Computed values

Formula  Case  Theory  Remark  Result
the gas-phase reaction VO(OH)3 → VO(OH)2 + OH  -  ωB97M-V//PBE0-D3(BJ)  not checked against measurements; unsure, as CCSD(T) disagrees  enthalpy of bond dissociation at 298 K 375.7 kJ/mol; G(products) − G(reactants) at 298 K and 1 bar 325 kJ/mol; G(products) − G(reactants) at 500 K and 1 bar 291 kJ/mol; G(products) − G(reactants) at 700 K and 1 bar 258 kJ/mol
gas-phase reaction TiCl2(OH)2 → TiCl(OH)2 + Cl  -  ωB97M-V//PBE0-D3(BJ)  -  enthalpy of bond dissociation at 298 K 377.0 kJ/mol; G(products) − G(reactants) at 298 K and 1 bar 336 kJ/mol; G(products) − G(reactants) at 500 K and 1 bar 307 kJ/mol; G(products) − G(reactants) at 700 K and 1 bar 279 kJ/mol
gas-phase reaction SiH2F2 → SiH2F + F  -  PBE0-D3(BJ)  -  enthalpy of bond dissociation at 298 K 636.0 kJ/mol; molar reaction entropy Δ_rS_m at 298 K and 1 bar 146 J/(mol K)
gas-phase reaction TeHF → TeH + F  -  ωB97M(2)//PBE0-D3(BJ)  spin-orbit coupling is treated only roughly  enthalpy of bond dissociation at 298 K 332.1 kJ/mol
gas-phase reaction GaCl2(NHiPr) → GaCl2 + NHiPr  -  ωB97M(2)//PBE0-D3(BJ)  not checked against measurements  enthalpy of bond dissociation at 298 K 348.8 kJ/mol
gas-phase reaction ZnMe(NC4H8) → ZnMe + NC4H8  NC4H8: pyrrolidino  ωB97M(2)//PBE0-D3(BJ)  not checked against measurements  enthalpy of bond dissociation at 298 K 295.7 kJ/mol
gas-phase reaction Si(iPr)F3 → SiF3 + iPr  -  r2SCAN-D4//PBE0-D3(BJ)  -  enthalpy of bond dissociation at 298 K 356.7 kJ/mol
gas-phase reaction CoF2 → CoF + F  -  ωB97M-V//PBE0-D3(BJ)  spin-contaminated  enthalpy of bond dissociation at 298 K 519.8 kJ/mol; G(products) − G(reactants) at 298 K and 1 bar 481 kJ/mol; G(products) − G(reactants) at 500 K and 1 bar 455 kJ/mol; G(products) − G(reactants) at 700 K and 1 bar 428 kJ/mol
gas-phase reaction SbH2(NHMe) → SbH2 + NHMe  -  CCSD(T)//PBE0-D3(BJ)  not checked against measurements  enthalpy of bond dissociation at 298 K 229.9 kJ/mol
gas-phase reaction RuCpMe(CO)2 → RuCpMe(CO) + CO  -  ωB97M(2)//PBE0-D3(BJ)  this method missed its lab check  enthalpy of bond dissociation at 298 K 212.6 kJ/mol
gas-phase reaction LiBr → Li + Br  -  ωB97M-V//PBE0-D3(BJ)  not checked against measurements  enthalpy of bond dissociation at 298 K 406.1 kJ/mol; G(products) − G(reactants) at 298 K and 1 bar 379 kJ/mol; G(products) − G(reactants) at 500 K and 1 bar 361 kJ/mol; G(products) − G(reactants) at 700 K and 1 bar 342 kJ/mol
gas-phase reaction Mo(CO)5(py) → Mo(CO)5 + pyridine  py: pyridine  r2SCAN-D4//PBE0-D3(BJ)  this method missed its lab check  enthalpy of bond dissociation at 298 K 139.0 kJ/mol